rearranged form of amorphous SiO2 with F, recoil ejection of F from the surface, primary knock-on atom F in the topmost position, 1 F–Si bond to the slab, directed along the normal toward vacuum, 1.45 nm² cell, 0 K by RPBE on r2SCAN geometries (remark: not checked against measurements; a learned potential made the glass) => single-point removal energy of neutral F with no geometry optimization 6.75 eV
InGaZnO4 quenched into the amorphous state at 3 K ps⁻¹, O atom (bonded to 2 In, 1 Ga and 1 Zn at 1.98 to 2.16 Å), pristine structure from quench run 1 by HSE06 on r2SCAN geometries (remark: such values missed their lab check; a learned potential made the glass) => oxygen-17 quadrupolar coupling C_Q 1.34 MHz